We ran transition-state theory on ωB97M-V//r2SCAN+rVV10 on the reaction O-[C6H15Si]* + Hf(NMe2)4 → O-Hf(NMe2)3* + [C6H15Si]NMe2 (Hf(NMe2)4 = tetrakis(dimethylamido)hafnium) at a full inhibitor layer of butyl(dimethylamino)dimethylsilane (bound by SiMe2(nBu)(NMe2) + H* → SiC6H15* + C2H7N; 2.1 per nm²), less one molecule per cell, on amorphous SiO2 surface with an OH density of 4.1 nm⁻² (1.45 nm² cell, gas at 10 Pa) (remark: not checked against measurements; an unconfirmed saddle; one patch of a glass that a learned potential made; the slab has a lower form; with estimated vibrations) and found that its log10 of the net rate per site in s⁻¹ at 150 °C, ignoring competing reactions is -13.9, its log10 of the net rate per site in s⁻¹ at 250 °C, ignoring competing reactions is -12.3 and its log10 of the net rate per site in s⁻¹ at 350 °C, ignoring competing reactions is -11.2.